DFT results

At the DFT (PBEsol) level, TiC on twelve Al–N bilayers on −2.4%-strained GaN with In in plane 3 of the channel (remark: planes in order from the GaN) shows a sheet density of 14.1 10¹²/cm², a minimum buckling height of the nitride planes of 0.60 Å, a 2DEG depth of 5.79 Å and an energy difference between subbands of 1.16 eV.
According to LDA, TiN on 9 monolayers of AlN on +0%-strained GaN with indium in atomic plane 4 of the channel (remark: planes in order from the GaN) has a sheet density of 19.3 10¹²/cm², a minimum buckling height of the nitride planes of 0.55 Å, a 2DEG depth of 7.50 Å and an energy difference between subbands of 1.01 eV.
At the DFT (PBEsol) level, Sc on nitride planes Al·Al·Al·Al·Al·Al·Al·Al·Al·Al·Al·Al·Al·Al on GaN at +0.5% strain, In in channel plane 3 (remark: planes in order from the GaN) shows a sheet density of 52.0 10¹²/cm², a minimum buckling height of the nitride planes of 0.54 Å, a 2DEG depth of 5.32 Å and an energy difference between subbands of 0.988 eV.
According to PBE, the NbN/AlN/GaN heterostructure at +0% strain with a 6-monolayer barrier and In in plane 4 of the channel (remark: planes in order from the GaN) has a sheet density of 16.3 10¹²/cm², a barrier height (mean) of 1.63 eV, a minimum buckling height of the nitride planes of 0.58 Å, a 2DEG depth of 7.98 Å and an energy difference between subbands of 0.993 eV.
At the LDA level, Zr on nitride planes Al·Al·Al·Al·Al·Al·Al·Al·Al·Al·Al·Ga·Ga·Ga on GaN at +0.5% strain (remark: planes in order from the GaN) shows a sheet density of 37.4 10¹²/cm², a barrier height (mean) of 1.33 eV, a minimum buckling height of the nitride planes of 0.53 Å, a 2DEG depth of 10.4 Å and an energy difference between subbands of 0.310 eV.
At the PBE level, NbC on nitride planes Al·Al·Al·Al·Al·Al·Al·Al·Al·Al·Al·Al·Ga·Ga on GaN at +0.5% strain, In in channel plane 5 (remark: planes in order from the GaN) shows a sheet density of 19.8 10¹²/cm², a barrier height (mean) of 2.00 eV, a minimum buckling height of the nitride planes of 0.57 Å, a 2DEG depth of 9.84 Å and an energy difference between subbands of 0.852 eV.
At the LDA level, the TaC/AlN/GaN structure under +0% strain with a 13-monolayer AlN barrier and In in channel plane 5 (remark: planes in order from the GaN) shows a sheet density of 26.7 10¹²/cm², a barrier height (mean) of 2.11 eV, a minimum buckling height of the nitride planes of 0.54 Å, a 2DEG depth of 9.36 Å and an energy difference between subbands of 0.837 eV.
According to LDA, the HfN/AlN/GaN structure under +0% strain with a 13-monolayer AlN barrier and In in channel plane 4 (remark: planes in order from the GaN) has a sheet density of 53.3 10¹²/cm², a barrier height (mean) of 1.20 eV, a minimum buckling height of the nitride planes of 0.53 Å, a 2DEG depth of 7.08 Å and an energy difference between subbands of 0.959 eV.
At the PBE level, Ti on nitride planes Al·Al·Ga·Al·Ga·Al·Al·Al on GaN at −2.4% strain, In in channel plane 2 (remark: planes in order from the GaN) shows a sheet density of 12.0 10¹²/cm², a barrier height (mean) of 1.37 eV and a 2DEG depth of 3.76 Å.
At the PBE level, −1.2%-strained GaN heterostructure with five AlN and then three GaN monolayers, a top layer of MoN and indium in plane 4 of the channel (remark: planes in order from the GaN) shows a sheet density of 16.6 10¹²/cm², a minimum buckling height of the nitride planes of 0.60 Å, a 2DEG depth of 8.09 Å and an energy difference between subbands of 1.09 eV.
At the LDA level, Hf/(AlN)_12/GaN (ε = −1%, In in channel layer 2) (remark: planes in order from the GaN) shows a sheet density of 47.2 10¹²/cm², a barrier height (mean) of 1.46 eV, a minimum buckling height of the nitride planes of 0.55 Å, a 2DEG depth of 3.34 Å and an energy difference between subbands of 1.01 eV.